{"compound": "GeAsSe", "space_group": "Pnna, orthorhombic", "system": "Cl_Se", "method": "HSE", "remark": "a charge may not be stable; this method missed its lab check on levels", "zero phonon line (hole capture at charge 0) [eV]": 1.56, "relaxation energy (hole capture at charge 0) [eV]": 0.62, "mean phonon energy (hole capture at charge 0) [meV]": 15, "lower bound on the Huang Rhys factor (hole capture at charge 0)": 40.1, "classical barrier to nonradiative capture (hole capture at charge 0) [eV]": 0.35, "emission peak if radiative (hole capture at charge 0) [eV]": 0.94}
{"compound": "4H-SiC", "space_group": "P63mc", "system": "Cr on Si's site, on the 2b site with 4 C neighbours at a mean 1.89 Å", "method": "r2SCAN with HSE06 band edges", "remark": "this method missed its lab check on levels", "zero phonon line (electron capture at charge +1) [eV]": 2.64, "relaxation energy (electron capture at charge +1) [eV]": 0.31, "mean phonon energy (electron capture at charge +1) [meV]": 93, "lower bound on the Huang Rhys factor (electron capture at charge +1)": 3.3, "classical barrier to nonradiative capture (electron capture at charge +1) [eV]": 4.42, "emission width at 300 K (electron capture at charge +1) [eV]": 0.41}
{"compound": "magnesium aluminium oxide spinel", "space_group": "Fd-3m, cubic", "system": "Cr_i", "method": "DD-RSH-CAM", "remark": "a lower state may be missing; this method missed its lab check on levels", "zero phonon line (hole capture at charge +2) [eV]": 4.89, "relaxation energy (hole capture at charge +2) [eV]": 2.32, "mean phonon energy (hole capture at charge +2) [meV]": 76, "classical barrier to nonradiative capture (hole capture at charge +2) [eV]": 0.71, "emission peak if radiative (hole capture at charge +2) [eV]": 2.56, "emission width at 300 K (hole capture at charge +2) [eV]": 1.04}
{"compound": "ordered In0.125Al0.875N", "space_group": "Cm, monoclinic", "system": "Ru_In, alloy with an ordered atomic arrangement", "method": "DD-RSH-CAM", "zero phonon line (hole capture at charge 0) [eV]": 3.25, "relaxation energy (hole capture at charge 0) [eV]": 0.75, "mean phonon energy (hole capture at charge 0) [meV]": 84, "lower bound on the Huang Rhys factor (hole capture at charge 0)": 8.9, "classical barrier to nonradiative capture (hole capture at charge 0) [eV]": 2.07, "emission peak if radiative (hole capture at charge 0) [eV]": 2.50}
{"compound": "rutile tin(IV) oxide", "system": "W_i", "method": "DD-RSH-CAM", "remark": "a lower state may be missing; a charge may not be stable; the guest may have taken a host atom's site; this method missed its lab check on levels", "zero phonon line (hole capture at charge +4) [eV]": 2.14, "relaxation energy (hole capture at charge +4) [eV]": 2.21, "mean phonon energy (hole capture at charge +4) [meV]": 50, "classical barrier to nonradiative capture (hole capture at charge +4) [eV]": 0.00}
{"compound": "B4C (tetraboron carbide)", "space_group": "Cm, monoclinic", "system": "N_i", "method": "r2SCAN with HSE06 band edges", "remark": "a lower state may be missing", "zero phonon line (electron capture at charge 0) [eV]": 2.47, "relaxation energy (electron capture at charge 0) [eV]": 0.19, "mean phonon energy (electron capture at charge 0) [meV]": 110, "lower bound on the Huang Rhys factor (electron capture at charge 0)": 1.8, "classical barrier to nonradiative capture (electron capture at charge 0) [eV]": 6.69, "emission width at 300 K (electron capture at charge 0) [eV]": 0.35}
{"compound": "cubic yttrium sesquioxide", "space_group": "Ia-3, cubic", "system": "Ce_Y, at the 8a Wyckoff position with 6 O nearest neighbours, average distance 2.28 Å", "method": "r2SCAN with HSE06 band edges", "remark": "not checked against measurements", "zero phonon line (hole capture at charge 0) [eV]": 3.43, "relaxation energy (hole capture at charge 0) [eV]": 1.10, "mean phonon energy (hole capture at charge 0) [meV]": 62, "lower bound on the Huang Rhys factor (hole capture at charge 0)": 17.7, "classical barrier to nonradiative capture (hole capture at charge 0) [eV]": 1.23, "emission width at 300 K (hole capture at charge 0) [eV]": 0.67}
{"compound": "ordered Hf0.5Zr0.5O2", "space_group": "Cmmm, orthorhombic", "system": "H_O, site 4g, first coordination shell of 1 Hf and 2 Zr, d_avg = 2.10 Å", "method": "r2SCAN with HSE06 band edges + a polaron self-interaction correction", "remark": "the carriers may be the host's own; this method missed its lab check on levels", "zero phonon line (hole capture at charge 0) [eV]": 4.48, "relaxation energy (hole capture at charge 0) [eV]": 0.94, "mean phonon energy (hole capture at charge 0) [meV]": 74, "lower bound on the Huang Rhys factor (hole capture at charge 0)": 12.7, "classical barrier to nonradiative capture (hole capture at charge 0) [eV]": 3.34, "emission width at 300 K (hole capture at charge 0) [eV]": 0.66}